formula	symmetry	method	remark	formation energy referenced to the C2/m phases of Y4Te3S4 and Y4Te3Se4 [meV/atom]
Y4Te3SeS3	C2	TM	doubtful: the cell and its end members may not have kept one structure	3.391